Computed values

CeAgCd (space group P-62m), on the lattice of CeCuCd | HSE12s | calculated band-gap energy 0.00 eV